aqueous conversion of [Co(NH3)4(H2O)2]²⁺ (octahedral, quartet) to [Co(NH3)4(H2O)2]²⁺ (octahedral, doublet); PBE0-D3(BJ)/SMD//B3LYP-D4 with no outer waters (remark: not checked against measurements); standard free energy change ΔG° at 25 °C: 39.1 kJ mol⁻¹
hydroxylated (-111) surface of monoclinic HfO2 with 2.3 terminal OH/nm² and 2.3 bridging OH/nm², band of the skeletal bend at Hf bonded to F and six O (mixed with the skeletal bend at W bonded to five F and two O; the 2nd highest in wavenumber of 4 such; one mode per cell) at the reacting site after the step O-H* + WF6 → O-WF5* + HF, 1.3 nm² per periodic cell; rev-vdW-DF2 (remark: not checked against measurements; the product may have lower forms); IR band intensity per simulation cell (electric field along the surface normal): 1.6 km/mol
ZrO2:Si (Pca2₁, Si on 6.25% of cation sites), (111) layer, 0% biaxial strain, one quasi-random Zr30Si2O64 structure, lowest polarization-inversion path found with no constraint on the path, 32 formula units; GGA-PBEsol (remark: not checked against measurements; the path passes a structure below both polar states); transition-state energy for polarization switching, relative to the initial polar state: 7.5 meV per formula unit
amorphous InGaZnO_x (In/Ga/Zn molar ratio 5/1/6), metal atom (of those within 4 Å) whose 1s level changes most at an O vacancy (charge +2); r2SCAN ΔSCF (remark: not checked against measurements; a learned potential made the glass; without the cell's charged background, about 0.2 eV higher per unit of positive charge; some sites include a lasting rearrangement of the glass); Zn 2p core-level shift (CLS) averaged over 8 Zn sites and referenced to the mean Zn binding energy in the defect-free film: 0.39 eV; lowest Zn 2p chemical shift from the mean zinc binding energy in the defect-free film (8 sites where the atom is zinc): -0.32 eV; maximum ΔEB(Zn 2p) over 8 Zn-occupied sites, referenced to the mean for Zn in the defect-free film: 0.90 eV
amorphous InGaZnO4, Zn atom (bonded to 4 O; 3.51 Å from the defect) at an O vacancy (charge 0; the missing O was bonded to 1 In and 2 Ga; nearest metals Ga at 1.9 Å, In at 2.2 Å, Ga at 3.0 Å, In at 3.0 Å and Zn at 3.5 Å); LAK on r2SCAN geometries (remark: such values missed their lab check; a learned potential made the glass; includes a lasting rearrangement of the glass); ⁶⁷Zn quadrupole coupling constant (C_Q): 17.9 MHz
β-Si3N4, magnesium in an interstitial position, q = +2, defect density 1×10²⁰ cm⁻³, RTA at 300 K, without phonon-carrier scattering; r2SCAN + T-matrix and Boltzmann transport (remark: this method missed its lab check on dopants that give free carriers; the defect's scattering is probably a little low; this method makes the pure crystal's conductivity far too high; rough, as an atom is too loosely held to be harmonic); upper cutoff frequency for 50% of the cumulative phonon thermal conductivity: 4.5 THz; phonon mean-free-path threshold below which 50% of heat conduction occurs: 270 nm
a-Si4O5N2, one Ar atom, deepest energy well in a single cell, centered 2.66 Å from the closest atom of the undisturbed matrix, with a closest contact of 2.81 Å between Ar and O; r2SCAN on r2SCAN+rVV10 geometries (remark: not checked against measurements; a learned potential made the glass); incorporation energy E_inc (free-gas reference, negative means bound): 0.23 eV
amorphous InGaZnO_x (In/Ga/Zn molar ratio 1/3/6), hydroxyl's H at an O vacancy holding two H (charge +2); HSE06 on r2SCAN geometries (remark: such values missed their lab check, which had only other elements; a learned potential made the glass; some sites aren't minima in HSE06; some sites include a lasting rearrangement of the glass); absolute ²H quadrupole coupling constant C_Q, averaged over 4 sites: 0.252 MHz; minimum magnitude of the ²H quadrupolar coupling constant C_Q over 4 sites: 0.224 MHz; largest absolute ²H quadrupole coupling constant C_Q among 4 sites: 0.286 MHz; standard deviation (1σ) of the magnitude of the ²H quadrupolar coupling constant C_Q over 4 sites: 0.031 MHz
Si(100)-(2×1):H with one H per dimer atom, reaction Si-H* + MoCl5 → Si-Cl* + MoHCl4 at a full inhibitor layer of butylphosphonic acid (bound by BuPO3H2 + H* → PC4H10O3* + H2; 5.1 per nm²), surface cell area 1.18 nm², p = 10 Pa; transition-state theory on r2SCAN+rVV10 (remark: not checked against measurements; a surface atom is drawn up, over an unknown barrier; from a constrained structure, not a true saddle; other bonds change too; with estimated vibrations); log10 of the frequency factor for reaction of the adsorbed molecule in s⁻¹ at 400 °C: 12.4; log10[k(400 °C)/s⁻¹] for the adsorbed precursor state reacting: -10.1
TaCp adsorbed on N-terminated ε-TaN(10-11); r2SCAN+rVV10//rev-vdW-DF2 (remark: the same calculation in rev-vdW-DF2 missed its lab check); reaction energy of formation from solid tantalum, gaseous CH4 and gaseous H2: 4.51 eV
gas-phase reaction GeF4(NHMe2) → GeF4 + HNMe2; PBE0-D3(BJ); Ge-N internuclear distance to the outgoing ligand in the undissociated reactant: 2.104 angstrom; Σ(Wiberg-Mayer bond orders) to the leaving ligand: 0.42; k_rel (relaxed force constant) of the bond undergoing dissociation: 102 N/m; Q_Bader(L), L = leaving ligand, reactant geometry: 0.20 e; electronic dissociation energy to unrelaxed fragments: 187 kJ mol⁻¹
amorphous In-Ga-Zn oxide (In:Ga:Zn = 3:2:1), Ga atom (bonded to 4 O; 3.72 Å from the defect) at an O vacancy (charge 0; the missing O was bonded to 2 In and 1 Ga; nearest metals In at 1.7 Å, In at 1.8 Å, Ga at 2.4 Å, In at 3.0 Å and Ga at 3.4 Å); r²SCAN (remark: not checked against measurements; a learned potential made the glass; with the core hole its sign may differ); Ga 1s binding energy shift without final-state effects, relative to the Ga average in the defect-free film: 0.01 eV; Ga 1s binding energy shift in the initial-state approximation, relative to the same atom without the defect: -0.05 eV
amorphous In-Ga-Zn oxide (In:Ga:Zn = 2:1:2), In atom (bonded to 5 O at 2.06 to 2.23 Å), defect-free, quenched sample 4; r²SCAN (remark: such values missed their lab check, which had only other elements; a learned potential made the glass); ¹¹⁵In quadrupolar coupling constant C_Q: 85 MHz; asymmetry ηQ of the quadrupole coupling tensor: 0.45
amorphous Al2O3 surface with an OH density of 7.2 nm⁻², reaction [C6H6N]* + MoCl5 → Cl* + [C6H6N]MoCl4 at a full inhibitor layer of aniline (bound by aniline + OH* → C6H6N* + H2O; 4.5 per nm²), less one molecule per cell,, in-plane cell area 1.11 nm²; r2SCAN+rVV10 (remark: not checked against measurements; from a constrained structure, not a true saddle; one patch of a glass that a learned potential made; the slab has a lower form); energy of the transition state with respect to the separated reactants: -0.47 eV; transition-state energy relative to the adsorbed state: 0.28 eV
gas-phase dissociation Al(C5Me5)Me2 → AlMe2 + C5Me5; ωB97M-V//ωB97X-D3(BJ) (remark: not checked against measurements); bond dissociation energy D_0: 3.40 eV
gaseous Ga(C10H18NO2)2Cl (C10H18NO2 has SMILES CCOCCCN=C(C)C=C(C)[O-]), from the crystal with space group P21/c, 4 formula units per primitive cell; rev-vdW-DF2; electric dipole moment: 2.11 D; average gallium–chlorine bond length: 2.251 angstrom; average gallium–oxygen bond length: 1.918 angstrom; average gallium–nitrogen bond length: 2.043 angstrom
amorphous AlOF, reaction Al* + F* + C2H6(g) → Al(C2H5)* + HF(g) at a top Al atom (originally bonded to 4 F and 2 O), 1.39 nm² supercell with the surface rebuilt; HSE06-D3(BJ)//r2SCAN+rVV10 (remark: not checked against measurements; one site of one small amorphous model); ligand-uptake reaction energy: 2.01 eV
BClBr2 → BClBr + Br (gas phase); r2SCAN-D4//ωB97X-D3(BJ) (remark: not checked against measurements); bond dissociation energy D_0: 4.14 eV
amorphous SiO2 surface with an OH density of 4.1 nm⁻², reaction C4H10O3P* + H* → BuPO3H2 at a full inhibitor layer of butylphosphonic acid (bound by BuPO3H2 + OH* → PC4H10O3* + H2O; 3.4 per nm²), in-plane cell area 1.45 nm²; transition-state theory on ωB97M-V//r2SCAN+rVV10 (remark: r2SCAN+rVV10 missed its lab check on layers' densities and losses; one patch of a glass that a learned potential made; other bonds change too; the loss may only thin the layer; the slab has a lower form); log10(r_net / s⁻¹) per site at 150 °C, competing reactions neglected: -23.3; log10(r_net / s⁻¹) per site at 250 °C, competing reactions neglected: -14.8; log10(r_net / s⁻¹) per site at 350 °C, competing reactions neglected: -9.1; log10(r_net / s⁻¹) per site at 450 °C, competing reactions neglected: -4.9
tetragonal Mo2N (I4_1/amd), silver in an interstitial position; r²SCAN (remark: not checked against measurements; the host's order may not be its lowest; the perfect host can distort, which makes this less sure; a lower, rearranged form of the interstitial may be missing); impurity formation energy of Ag with μ_Ag = E_bulk(Ag): 5.62 eV
gaseous ZrCl3(OSiMe3)⁻, doublet, anion of: trichloro(trimethylsiloxo)zirconium; ωB97X-D3(BJ); Hirshfeld spin population on the trimethylsiloxo ligand: 0.04
monoclinic ZrO2 (P21/c), Cu on Zr's site, charge -2, spin 1/2, about C1 symmetry, nucleus: Cu with 4 O at 1.91 to 2.10 Å, part of the defect and with the most spin; DD-PBE0 on HSE06 geometries; ∫(ρ↑ − ρ↓) dV over the atom's Voronoi cell: 0.722 electrons
SiCl2OCH(CH2N(CH3)2)(CH3) adsorbed on Ni/Si-terminated NiSi(010) (axes b < a < c); rev-vdW-DF2 (remark: the surface itself rearranges); minimum adsorbate–surface N–Si distance: 2.09 angstrom; minimum adsorbate–surface O–Si distance: 1.99 angstrom; shortest Si_ads–Si_surf distance: 2.34 angstrom; length of the C–C bond in the adsorbed state: 1.52 angstrom; d_max(C-N) within the adsorbate: 1.50 angstrom; length of the C–O bond in the adsorbed state: 1.49 angstrom
gas-phase ion-pair dissociation e⁻ + RhBr2 → RhBr⁺ + Br⁻ + e⁻; r2SCAN-D4//ωB97X-D3(BJ) (remark: not checked against measurements); minimum energy thermochemically required for the reaction at 0 K: 8.17 eV
amorphous InGaZnO_x (In/Ga/Zn molar ratio 4/2/3), O atom (neighbours Zn at 1.98 Å (which has 4 O), Zn at 2.00 Å (4 O), In at 2.13 Å (6 O), Zn at 2.16 Å (5 O)), non-defective cell, melt-quench realization 4, spectrum broadened by 1 eV, photon energies calibrated using the experimental ZnO peak; r2SCAN with half a core hole (remark: not checked against measurements; a learned potential made the glass); maximum cross-section σ_max of the 1st of 2 O K-edge absorption peaks: 1.10 Mb; O K-edge XAS intensity at the top of peak 2 of 2 (as a cross section): 0.88 Mb
clean Ru(0001), band of the Ru-Mo stretch of Mo bonded to five F and three Ru (mixed with the skeletal bend at Mo bonded to five F and three Ru; motion of the slab's own bonds; one mode per cell) at the reacting site after the step MoF6 → MoF5* + F*, 1.0 nm² per periodic cell; rev-vdW-DF2 (remark: such values missed their lab check in r2SCAN+rVV10; the product may have lower forms); harmonic vibrational wavenumber ν̃: 321 cm^-1
cubic NiAl (Pm-3m), unsupported 0.72-nm-thick nanosheet with (100) faces, made, 5-atomic-layer slab, Al termination on both surfaces, ordered N overlayer adsorbed on the upper one at a coverage of 6.1 atoms/nm²; r²SCAN; relaxed interlayer spacing d_1,2 (layers numbered from the top): 1.491 angstrom; relaxed interlayer spacing d_2,3 (layers numbered from the top): 1.446 angstrom; relaxed interlayer spacing d_3,4 (layers numbered from the top): 1.489 angstrom
amorphous GaF3, reaction Ga* + F* + Sn(acac)2(g) → Ga(acac)* + SnF(acac)(g) at a top Ga atom (originally bonded to 5 F), 1.39 nm² slab cell; rev-vdW-DF2//r2SCAN+rVV10 (remark: not checked against measurements; one site of one small amorphous model); ligand-uptake reaction energy: -1.11 eV
Se–La pair (neutral atoms, isolated), lowest electronic state found, positive when La carries the partial positive charge; scalar-relativistic r2SCAN; μ(R = 1.3 Å): 1.71 D; μ(R = 1.4 Å): 2.20 D; μ(R = 1.5 Å): 0.41 D; μ(R = 1.6 Å): -0.70 D; μ(R = 1.8 Å): 0.86 D; μ(R = 2 Å): 2.59 D
amorphous In2O3, In atom (neighbours O at 2.12, 2.15, 2.30, 2.31, 2.39 and 2.58 Å; H at 1.84 Å; nearest metal In at 3.14 Å; 1.84 Å from the defect) at interstitial H (charge -1; as H on metal; nearest metals In at 1.8 Å, In at 2.0 Å, In at 2.2 Å, In at 3.0 Å and In at 3.4 Å); r2SCAN ΔSCF (remark: not checked against measurements; a learned potential made the glass; usually not the lowest form at this charge; includes a lasting rearrangement of the glass; without the cell's charged background, about 0.2 eV higher per unit of positive charge); In 3d BE shift vs. mean In BE of the defect-free film: 0.09 eV
clean Mo(110), reaction MoO2Cl2 → MoOCl2* + O* at a full inhibitor layer of acetic acid (bound by AcOH → C2H3O* + O* + ½ H2; 3.9 per nm²), in-plane cell area 1.54 nm²; r2SCAN+rVV10 (remark: not checked against measurements; its electronic state is in doubt); energy of the transition state with respect to the separated reactants: -2.05 eV; transition-state energy relative to the adsorbed state: 0.09 eV; change in transition-state energy due to the inhibitor (inhibited − uninhibited, most favorable site on each): 3.11 eV
the reaction cyclo[CH(SiH)CHCHCHCH]* → cyclo[CH(Si)CHCHCHCH]* + H* on Si-terminated ZrSi2(021) (axes c < a < b); RPBE//rev-vdW-DF2 (remark: not checked against measurements); ΔE of reaction with adsorbates at infinite separation: -0.76 eV